First-principles data

CaCo2SiSb (I4mm, #107), -2.4% isotropic strain within the (001) plane by MACE-MPA-0 (machine-learned potential) (remark: without LO-TO splitting) => highest phonon wavenumber at q = 0 (without LO–TO splitting) 345 cm-1
BaSrCu2S2F2 (P4mm, #99), applied [110]–[001] shear of +1.2% by r2SCAN meta-GGA (remark: without LO-TO splitting) => highest phonon wavenumber at q = 0 (without LO–TO splitting) 310 cm-1
RbC2O2 (C2/m, #12) by DFT (PBEsol) (remark: without LO-TO splitting) => highest phonon wavenumber at q = 0 (without LO–TO splitting) 1782 cm-1
potassium indium sulfide KInS2 (I-4m2, #119) by PET-OMAD-S (machine-learned potential) (remark: without LO-TO splitting) => highest phonon wavenumber at q = 0 (without LO–TO splitting) 297 cm-1
Cd2OS (P3m1, #156), under 1 GPa pressure by DFT (PBEsol) (remark: without LO-TO splitting) => highest phonon wavenumber at q = 0 (without LO–TO splitting) 418 cm-1
yttrium gallium indium nitride Y3Ga2InN6 (C2/m, #12) by HSE06 hybrid DFT (remark: without LO-TO splitting) => highest phonon wavenumber at q = 0 (without LO–TO splitting) 681 cm-1
hafnium indium nitride Hf3InN (Pm-3m, #221), at the lattice parameters of Ti3InN by DFT (PBEsol) (remark: without LO-TO splitting) => highest phonon wavenumber at q = 0 (without LO–TO splitting) 703 cm-1
strontium gold phosphide SrAuP (P-6m2, #187) by r2SCAN meta-GGA (remark: without LO-TO splitting) => highest phonon wavenumber at q = 0 (without LO–TO splitting) 218 cm-1
ordered Hg0.6Zn0.4Te (I-4m2, #119), +1.2% [001] uniaxial strain by PET-OMAD-S+D3(BJ) (machine-learned potential) (remark: without LO-TO splitting) => highest phonon wavenumber at q = 0 (without LO–TO splitting) 192 cm-1
LaAgOSe (P4/nmm, #129), [001] axis strained by +2%, remaining dimensions unchanged by vdW-DF2 (remark: without LO-TO splitting) => highest phonon wavenumber at q = 0 (without LO–TO splitting) 401 cm-1
NaCdPSe4 (I-4, #82) by DFT (PBEsol) (remark: without LO-TO splitting) => highest phonon wavenumber at q = 0 (without LO–TO splitting) 426 cm-1
bismuth gallium oxide Bi3GaO (Pm-3m, #221) by DFT (PBEsol) (remark: without LO-TO splitting) => highest phonon wavenumber at q = 0 (without LO–TO splitting) 145 cm-1